[r2SCAN-D4//ωB97X-D3(BJ)] gas-phase dissociation MoCp(allyl) → MoCp + allyl (remark: not checked against measurements; a ground state's spin is unsure): bond dissociation energy at 0 K = 3.43 eV
[DFT (PBEsol)] TiO2 in the rutile structure, (111) film at +3% biaxial strain, space group Cc, the ideal rutile cell's axes a ≤ b (remark: not checked against measurements; functionals disagree on how polar it is; undoped rutile TiO2 comes out much too soft): site-averaged Ti polar displacement δ_a = 0.043 Å, b component of the average Ti polar displacement = 0.043 Å, average polar displacement of Ti along c = 0.049 Å
[HSE06 hybrid DFT] GaN, defect pair of substitutional lanthanum on the gallium site and a gallium vacancy defect, at the lowest point of the migration energy curve (remark: a rival form or path lies close; not checked against measurements): relaxation volume in charge state -3 with the Fermi level at the valence band maximum = 17.5 Å³, relaxation volume in charge state -3 with the Fermi level at the conduction band minimum = -0.8 Å³
[ωB97M-V/SMD//B3LYP-D4] aqueous cleavage of the Ge-O bond of Ge(GeH3)3-OGeH3 (a cluster model of germanium's native oxide) by OH⁻, 3 extra explicit H2O, [etchant] = 1 M, associative pathway (remark: this method missed its lab check; no saddle was found, so a constrained structure stands in for it): TS2 electronic energy (Ge-O bond breaks, vs. free reactants) = -28.9 kJ/mol
[PBE0-D3(BJ)//ωB97X-D3(BJ)] electron-impact ion-pair formation from gas-phase VO2(OH) yielding VO2⁺ and OH⁻ (remark: not checked against measurements): reaction threshold energy from thermochemistry at 0 K = 11.63 eV
[r2SCAN ΔSCF on r2SCAN+rVV10 geometries] clean NiSi(010) (Pnma setting, b the shortest axis), surface Ni atom (bonded to 5 Si, and to Si of the adsorbate; 1.4 Å below the adsorbate-free surface's top heavy atom) beside reacted SiH2 (split into SiH (on Ni and Si) and H (on Ni)), at a coverage of 0.89/nm² (remark: its lab check passed, but had no case like this; the thin slab distorts; the surface is metastable, as it has a lower form; its calibration, in a metal, may not carry over; other products may be lower): Ni 2p3/2 XPS peak position on a Fermi-referenced binding-energy scale calibrated with one measured line = 853.46 eV
[optB88-vdW//rev-vdW-DF2] SiF2* → SiF* + F* on Ru/Si-terminated RuSi(110) with the CsCl structure (remark: not checked against measurements): energy change of the surface reaction, each species adsorbed on its own = 0.72 eV
[r2SCAN+rVV10] antipolar Pbca polymorph of ZrO2 containing 12.5% yttrium in its cation sublattice and 6.25% fluorine in its anion sublattice, zero pressure, one Zr28Y4O60F4 SQS (remark: not checked against measurements): energy relative to the polar orthorhombic Pca2_1 phase = -10.9 meV per formula unit